First-principles data

According to ωB97M-V//r2SCAN+rVV10, the reaction Hf* + Cl* + CH3SH(g) → Hf(SCH3)* + HCl(g) at a top Hf atom (originally bonded to 4 O and 3 Cl) on m-HfO2(-111) chlorinated to 9.2 Cl per nm² (surface unit cell of 1.31 nm²) (remark: not checked against measurements; includes the strain of a crowded layer; may include a rearrangement of the surface) has an energy change on ligand uptake of 0.22 eV.

According to r2SCAN-D4/SMD//B3LYP-D4, Si-O hydrolysis aided by F⁻ (aqueous, SiO2 modeled as the cluster Si(OSiH3)2(OH)-OSiH3) (3 extra explicit H2O, [etchant] = 1 M, associative alternative to the lowest pathway found) (remark: this method missed its lab check) has a Δ‡G at 25 °C (greatest increase from the reactants or any preceding local minimum) of 72.7 kJ mol⁻¹.